Within r2SCAN, NbFeIrZn in #216 is found to have a mean Bader charge (Nb) of 1.23 e, a mean Bader charge (Fe) of 0.07 e, a mean Bader charge (Ir) of -1.52 e and a mean Bader charge (Zn) of 0.22 e.
Within r2SCAN, LaBiO<sub>3</sub> in #11 is found to have a mean Bader charge (La) of 2.16 e, a mean Bader charge (Bi) of 1.77 e and a mean Bader charge (O) of -1.31 e.
RbKSn<sub>2</sub>Bi<sub>2</sub> in #156 was studied in r²SCAN+rVV10, where its mean Bader charge (Rb) equals 0.72 e, its mean Bader charge (K) equals 0.75 e, its mean Bader charge (Sn) equals -0.12 e and its mean Bader charge (Bi) equals -0.62 e.
NaBa<sub>3</sub>Ru<sub>2</sub>O<sub>9</sub> in #194 was studied in r2SCAN, where its mean Bader charge (Na) equals 0.87 e, its mean Bader charge (Ba) equals 1.63 e, its mean Bader charge (Ru) equals 2.10 e and its mean Bader charge (O) equals -1.11 e.